Calculated properties

r²SCAN run on H5NdOs [No. 63] finished: E_form = -0.49 eV per atom
r²SCAN run on InRh5Ti4 [No. 123] finished: E_form = -0.77 eV per atom
r2SCAN+rVV10 run on Br6KRbTc [No. 163] finished: E_form = -1.19 eV per atom
r²SCAN run on CoRhTe4 [No. 14] finished: E_form = -0.30 eV per atom
r2SCAN+rVV10 run on RbPdScCl6 [P312] finished: E_form = -1.84 eV per atom
r²SCAN run on Mn3MoPd12 [No. 123] finished: E_form = -0.29 eV per atom
r2SCAN+rVV10 run on NaTlSnBr6 [P-31c] finished: E_form = -1.01 eV per atom
r2SCAN+rVV10 run on C16H14Cl2N4OZn [No. 2] finished: E_form = -0.07 eV per atom
r²SCAN run on As2S2Ti7 [No. 44] finished: E_form = -1.07 eV per atom
r²SCAN run on Cs2TlGaF6 [Fm-3m] finished: E_form = -2.84 eV per atom
r²SCAN run on AgHfTi2 [No. 123] finished: E_form = 0.03 eV per atom
r2SCAN+U run on O5PSnV [No. 2] finished: E_form = -2.30 eV per atom